Q: What does HSE06+D3(BJ) give for SiGe3S8 [P1] (remark: doubtful)?
A: The orientationally averaged effective hole mass (harmonic average) is 0.820 mₑ.

Task: estimate the PBEsol result for Ga2ScAsS3 [Cm] (remark: doubtful).
Answer: orientationally averaged effective hole mass (harmonic average) 0.397 mₑ

Task: estimate the r2SCAN+D3(BJ)-ATM result for Ca4P2ClI [R-3m].
Answer: orientationally averaged effective hole mass (harmonic average) 0.760 mₑ

Task: estimate the PBEsol result for Ba3OTe2 [#164].
Answer: orientationally averaged effective hole mass (harmonic average) 0.406 mₑ

Q: What does rVV10 give for BiTeF [#156]?
A: The orientationally averaged effective hole mass (harmonic average) is 0.418 mₑ, the VRH shear modulus G is 15.21 GPa, the Young's modulus (Voigt–Reuss–Hill average) is 40.10 GPa, the elastic stiffness coefficient c11 is 91.02 GPa and the elastic stiffness coefficient c12 is 38.21 GPa.

Q: What does r2SCAN give for Bi2Ag3Rb2Fr [#166]?
A: The orientationally averaged effective hole mass (harmonic average) is 0.567 mₑ.

Task: estimate the PBEsol result for KTlCu2Br3Cl [P1].
Answer: orientationally averaged effective hole mass (harmonic average) 2.012 mₑ, VRH shear modulus G 4.30 GPa, Young's modulus (Voigt–Reuss–Hill average) 11.48 GPa, maximum zone-centre vibrational frequency of the computational cell 363.1 1/cm, alloy formation enthalpy from the I222 parent compounds KTlCu2Cl4 and KTlCu2Br4 1.436 meV per atom and Voigt-Reuss-Hill Poisson ratio ν_VRH 0.335

Task: estimate the LDA result for Ac4AsPH4Br2 [#12] (remark: doubtful).
Answer: orientationally averaged effective hole mass (harmonic average) 0.359 mₑ

Task: estimate the GLLB-SC result for Ca2Zn4S2TeSe3 [C2].
Answer: orientationally averaged effective hole mass (harmonic average) 1.083 mₑ

Q: What does PBEsol give for SrCa2SSe2 [Immm]?
A: The orientationally averaged effective hole mass (harmonic average) is 0.445 mₑ, the VRH shear modulus G is 34.23 GPa, the Young's modulus (Voigt–Reuss–Hill average) is 84.28 GPa, the Voigt-Reuss-Hill Poisson ratio ν_VRH is 0.231 and the polycrystalline P-wave velocity is 5.042 km/s.

Task: estimate the r2SCAN result for InCuBe2Te4 [#121].
Answer: orientationally averaged effective hole mass (harmonic average) 0.266 mₑ

Q: What does r2SCAN give for Na5CsH4F2 [#65]?
A: The orientationally averaged effective hole mass (harmonic average) is 1.055 mₑ and the maximum zone-centre vibrational frequency of the computational cell is 1061 1/cm.

Task: estimate the AM05 result for AlAsO4 (aluminum arsenate) [#227].
Answer: orientationally averaged effective hole mass (harmonic average) 1.541 mₑ

Q: What does HLE16 give for In2Si2S3O3 [P1]?
A: The orientationally averaged effective hole mass (harmonic average) is 1.369 mₑ.

Task: estimate the r2SCAN+D3(BJ) result for SrTl2O2 [R-3m] (remark: doubtful).
Answer: orientationally averaged effective hole mass (harmonic average) 0.692 mₑ

Q: What does PBEsol give for Ag2MgSiS4 [#111]?
A: The orientationally averaged effective hole mass (harmonic average) is 1.146 mₑ, the VRH shear modulus G is 18.56 GPa, the Young's modulus (Voigt–Reuss–Hill average) is 51.02 GPa, the elastic stiffness coefficient c11 is 84.28 GPa and the elastic stiffness coefficient c12 is 60.68 GPa.